{"compound": "NH2 dissociation to NH + H on Rh(111) with 7.9 preadsorbed NH per nm²", "system": "periodic surface cell of 1.01 square nanometres", "method": "harmonic transition-state theory on rev-vdW-DF2", "remark": "this method missed its lab check on clean surfaces' barriers; the layer rearranges into a higher form than its reference, and a lower one may exist; the barrier may be too high, as the path starts above the reactants' lowest state", "log10 of the forward rate constant in s⁻¹ at 200 °C": -0.7, "log10 of the forward rate constant in s⁻¹ at 300 °C": 1.7, "log10 of the forward rate constant in s⁻¹ at 400 °C": 3.4}
{"compound": "reaction Ru(EtCp)(dmpd)* → Ru(cyclo[C(CH2CH2)CHCHCHCH])(dmpd)* + H* on Ru(10-11)", "system": "dmpd: 2,4-dimethylpentadienyl", "method": "harmonic transition-state theory on rev-vdW-DF2", "remark": "this method missed its lab check on barriers", "log10 of the forward rate constant in s⁻¹ at 200 °C": 4.5, "log10 of the forward rate constant in s⁻¹ at 300 °C": 5.8, "log10 of the forward rate constant in s⁻¹ at 400 °C": 6.8, "log10(k_rev/s⁻¹) at 300 °C, per site at unit coverages": -24.7, "log10 of the reactive sticking coefficient at 300 °C": 0.0}
{"compound": "elementary step Ta(NH2)Cl3(ad) → TaCl3(ad) + NH2(ad) on ε-TaN(10-11) terminated by N atoms", "method": "harmonic transition-state theory on r2SCAN+rVV10//rev-vdW-DF2", "remark": "the same calculation in rev-vdW-DF2 missed its lab check on barriers", "log10 of the forward rate constant in s⁻¹ at 200 °C": 7.8, "log10 of the forward rate constant in s⁻¹ at 300 °C": 8.8, "log10 of the forward rate constant in s⁻¹ at 400 °C": 9.4, "log10(k_rev/s⁻¹) at 300 °C, per site at unit coverages": 4.4}
{"compound": "AlCl(a) → Al(a) + Cl(a) dissociation step on the Mo(321) facet", "method": "harmonic transition-state theory on r2SCAN+rVV10//rev-vdW-DF2", "remark": "the same calculation in rev-vdW-DF2 missed its lab check on barriers", "log10 of the forward rate constant in s⁻¹ at 200 °C": 11.3, "log10 of the forward rate constant in s⁻¹ at 300 °C": 11.5, "log10 of the forward rate constant in s⁻¹ at 400 °C": 11.6, "log10(k_rev/s⁻¹) at 300 °C, per site at unit coverages": 7.2, "log10 of the reactive sticking coefficient at 300 °C": 0.0}
{"compound": "the reaction CH3OH* → CH3* + OH* on Ni/Si-terminated NiSi(010) (axes b < a < c)", "method": "harmonic transition-state theory on RPBE//rev-vdW-DF2", "log10 of the forward rate constant in s⁻¹ at 200 °C": 4.1, "log10 of the forward rate constant in s⁻¹ at 300 °C": 5.9, "log10 of the forward rate constant in s⁻¹ at 400 °C": 7.2, "log10(k_rev/s⁻¹) at 300 °C, per site at unit coverages": -9.8, "log10 of the reactive sticking coefficient at 300 °C": -8.7}
{"compound": "splitting of chemisorbed SiCl3N(CH3)2 into adsorbed SiCl2N(CH3)2 and a chlorine adatom on Si-terminated MoSi2(112) with the tetragonal structure", "method": "harmonic transition-state theory on optB88-vdW//rev-vdW-DF2", "remark": "the same calculation in rev-vdW-DF2 missed its lab check on barriers; the saddle is mainly another motion than the bond's breaking", "log10 of the forward rate constant in s⁻¹ at 200 °C": 4.9, "log10 of the forward rate constant in s⁻¹ at 300 °C": 6.2, "log10 of the forward rate constant in s⁻¹ at 400 °C": 7.1, "log10(k_rev/s⁻¹) at 300 °C, per site at unit coverages": -5.2, "log10 of the reactive sticking coefficient at 300 °C": -3.7}
{"compound": "SiCl3(ads) → SiCl2(ads) + Cl(ads) on Si-terminated CoSi2(111)", "method": "harmonic transition-state theory on r2SCAN+rVV10//rev-vdW-DF2", "remark": "the same calculation in rev-vdW-DF2 missed its lab check on barriers", "log10 of the forward rate constant in s⁻¹ at 200 °C": 9.5, "log10 of the forward rate constant in s⁻¹ at 300 °C": 10.1, "log10 of the forward rate constant in s⁻¹ at 400 °C": 10.5, "log10(k_rev/s⁻¹) at 300 °C, per site at unit coverages": 9.1}
{"compound": "surface reaction IrF* → Ir* + F* on the Al/Ir-terminated IrAl(110) surface", "method": "harmonic transition-state theory on RPBE//rev-vdW-DF2", "log10 of the forward rate constant in s⁻¹ at 200 °C": 0.4, "log10 of the forward rate constant in s⁻¹ at 300 °C": 2.5, "log10 of the forward rate constant in s⁻¹ at 400 °C": 4.0, "log10(k_rev/s⁻¹) at 300 °C, per site at unit coverages": 4.4}